Computed values

With HSE06, we obtain for NbMoAl2 (P4mm) a density of electronic states g(E) within roughly 0.4 eV on either side of the Fermi level of 0.495 states/eV per atom and a formation energy referenced to the P4/nmm phases of MoAl and NbAl of -2.873 meV per atom.

With r2SCAN, we obtain for theta-aluminum(III) oxide(100) surface (C2/m) (5.7 Å film) an ionization potential (IP) of 7.31 eV.

Calculations on Pb substituting for As in Cu3AsS4 (P-43m) (1 in 4) with vdW-DF-cx (remark: doubtful: it includes the strain energy of another functional's geometry) yield a ΔE_sub of -0.46 eV.

With vdW-DF3-opt2, we obtain for Sr2Ca2SbBiO (I4mm) a direction-averaged hole mass mh (harmonic mean) of 0.234 mₑ.

Calculations on neutral interstitial gallium in Mg3Y3CuZnGa (P3) (27-atom cell, from the pure elements) with r2SCAN yield a defect formation enthalpy ΔHf of 0.33 eV.

Calculations on a neutral Au-on-Ru antisite in La5Ru2Au (Fmmm) (32-atom cell, from the pure elements) with r2SCAN yield a defect formation enthalpy ΔHf of -0.76 eV.

Calculations on a neutral Ti vacancy in TiIrCo2 (P4/mmm) (32-atom cell) with r2SCAN (remark: doubtful: a missing or small moment may come from starting with too little spin, or none) yield a density of electronic states g(E) within roughly 0.4 eV on either side of the Fermi level of 1.154 states/eV per atom.

Calculations on Nb4AlC2As(11-20) surface (P-6m2) (6.4 Å film) with SevenNet-0 (machine-learned potential) yield a surface formation energy of 2.04 J m⁻².

Calculations on Rh3Ga (Pm-3m) with LDA (remark: without LO-TO splitting) yield a highest Γ-point phonon frequency of 238 1/cm.

With r2SCAN, we obtain for tantalum on the vanadium site in wolframite-type indium orthovanadate (P2/c) (1 in 4) a calculated largest Eg near the Fermi energy of 2.280 eV and a calculated HOMO-LUMO gap of 2.280 eV.

With r2SCAN+D4, we obtain for a neutral Al vacancy (site 4 of 5) in Sr2Al7Si (P-4m2) (40-atom cell) a density of electronic states g(E) within roughly 0.4 eV on either side of the Fermi level of 0.283 states/eV per atom.

Calculations on a 2D form of W3Mo2S10 (Cm) (2 layers) with HISS (remark: doubtful) yield a CBM depth below vacuum of 4.15 eV.

Calculations on BaPdGe2(10-10) surface (R-3m) (12.4 Å film) with r2SCAN yield a density of electronic states g(E) within roughly 0.2 eV on either side of the Fermi level of 0.289 states/eV per atom.

With PBEsol, we obtain for Bi substituting for Hg (next to 1 S and 3 Se) in Cd4Hg2S5Se (P3m1) (1 in 6) (remark: doubtful: the moment doesn't fit the electron count, so bands are partly filled on this k-mesh) a calculated largest Eg near the Fermi energy of 0.707 eV and a calculated HOMO-LUMO gap of 0.000 eV.

With HSE06, we obtain for a (110) surface slab of Ta4WRu (about 9 Å thick, with Co for the outermost Ru) (remark: doubtful) a density of electronic states g(E) within roughly 0.2 eV on either side of the Fermi level of 0.456 states/eV per atom.

With r2SCAN, we obtain for Ba substituting for Cs in Cs2MoF6 (P-3m1) (1 in 6) (remark: doubtful: the cell's symmetry or starting geometry may have kept it from a lower structure) a largest on-site spin moment of 1.479 μ_B.

With PBEsol+SOC, we obtain for the (100) surface of PrCu2Ge2 (I4/mmm) (4.1 Å film) a vacuum work function of 4.09 eV.

Calculations on VGeSb (P4/nmm) with PET-OMat-S (machine-learned potential) yield a frequency of the lowest Γ-point optical mode (negative values denote imaginary frequencies) of 102.5 1/cm.

With HSEsol, we obtain for a neutral vanadium-on-tantalum antisite defect (site 1 of 2) in VTa2NbC4 (I-4m2) (32-atom cell) a density of electronic states g(E) within roughly 0.4 eV on either side of the Fermi level of 0.320 states/eV per atom.

With r2SCAN, we obtain for Ga2GeBi (I-42d) a formation energy from the elements of 0.06 eV/atom.

Calculations on silver on the titanium site in TiNb3C2As2 (P3m1) (1 in 4) with PBEsol yield a density of electronic states g(E) within roughly 0.4 eV on either side of the Fermi level of 0.334 states/eV per atom.

With PBEsol, we obtain for SrCa3Zn(010) surface (Cm) (8.2 Å film) a surface formation energy of 0.57 J m⁻².

With MACE-MPA-0 (machine-learned potential), we obtain for Ta2CSb2 (R-3m) (remark: doubtful: it includes the strain energy of another functional's geometry) a formation energy from the elements of -0.37 eV/atom.

With PBEsol, we obtain for Li4Si2TeSe4S (Cm) an aggregate compressional wave velocity VP of 3.731 km s⁻¹, a speed of sound (shear waves, polycrystal) of 1.908 km s⁻¹ and a Debye characteristic temperature from elastic data of 223.6 K.

Calculations on Sn3Ge4S3Te4 (Cm) with HSE06 yield a formation energy from the elements of -0.16 eV/atom.

Calculations on chromium on the aluminum site in rhombohedral BiAlO3 (1 in 8) with PBEsol+DMFT yield a largest local d moment surviving at long times in the paramagnet of 2.904 μ_B and a maximum instantaneous local moment of a d shell of 3.041 μ_B.

Experimentally, Mg2SiO4 (forsterite, Pnma) has a band gap of 8.4 eV (single crystal). Calculations on Mg2SiO4 (dimagnesium silicate) (Fddd) with HISS yield a calculated energy band gap of 7.13 eV.

Calculations on Pb2RuBiO6 (P21/c) with PBEsol (remark: not the ground state) yield a formation energy from the elements of -1.08 eV/atom.

Calculations on CaPtPdGa2 (P4/nmm) with PET-OMAD-S (machine-learned potential) yield a bulk modulus of 101 GPa.

With r2SCAN, we obtain for MgY4Zn2Al (R-3m) an a-axis length of 5.144 Å and a cell length c of 25.28 Å.

With PET-OMat-S (machine-learned potential), we obtain for CaMg2S3 (Immm) a bulk modulus of 66 GPa.

With HSE06, we obtain for a (100) surface slab of BaAuSn (about 10 Å thick (on the ordered crystal's own axes), with Pb for the outermost Sn) a calculated energy band gap of 0.00 eV.